compound, space group, case, functional, result
tetragonal AuPdNi₂, I-4m2, -, GGA-PBEsol, net magnetization 0.3 μ_B/atom
α-cesium antimony chloride, P321, -, LDA, hole effective mass (harmonic mean over directions) 0.913 m_0
orthorhombic VPF, Cmmm, at the lattice parameters of NbPF, PW91, density of states N(E) averaged over approximately EF ± 0.2 eV 0.394 states/eV per atom; spin polarization P close to the Fermi level 60.54 %; highest spin moment of any atom 2.305 μ_B
rhombohedral MgCdSn₂O₆, R3, "+1.5% (10-10) biaxial strain, out-of-plane dimension fixed", PBEsol+D3, average electron effective mass 0.21 m_0
orthorhombic CoCu, Pmm2, -, MEAM (force field), V/N 12 Å³/atom
trigonal GaAlP₂, P3m1, under biaxial strain of +1.2% in the (11-20) plane, LDA, V/N 20 Å³/atom
tetragonal PdCoSi₄, P4/mmm, under biaxial strain of +0.75% in the (001) plane, GGA-PBEsol, strain component in the direction normal to (001) -1.098 %
orthorhombic NbW₂Mo, Pmmm, under biaxial strain of -0.5% in the (001) plane, GGA-PBE, density of states N(E) averaged over approximately EF ± 0.2 eV 0.432 states/eV per atom; average electron speed at the Fermi level 7.500 10⁵ m/s; mean in-plane stress σ∥ (positive = tensile) -2.134 GPa
Ce2HfO6, P-3m1, -, TPSS, calculated direct band gap 1.833 eV
monoclinic Pt₂Pd₂GeSi₃, Pm, -, MS2, V/N 15 Å³/atom
monoclinic Pt₄Ni₄GeSi₇, Pm, under biaxial strain of -2.4% in the (001) plane, GGA-PBEsol, V/N 13 Å³/atom
hexagonal AlVO₂Se₂, P-6m2, -, PBE+D3(BJ), net magnetization 0.1 μ_B/atom
trigonal Mo₂SSe₃, P3m1, uniaxial [0001] strain of +3.6%, PBE+D3(BJ), hole effective mass (harmonic mean over directions) 1.546 m_0; total energy per atom referenced to zero strain 3.605 meV/atom; axial stress under uniaxial loading (tensile positive) 1.729 GPa
rhombohedral TiMg, R-3m, -, PET-MAD-S 1.6 (machine-learned potential), formation enthalpy 0.2 eV per atom
AgPO2H2, C2/m, -, PBE+D3(BJ), formation enthalpy -0.7 eV per atom
monoclinic MnSe₂O₅, C2/c, -, PBE+U, net magnetization 0.0 μ_B/atom